r2SCAN+U predicts that Y2CrO4 (Immm) has a volume per atom of 14 Å³/atom.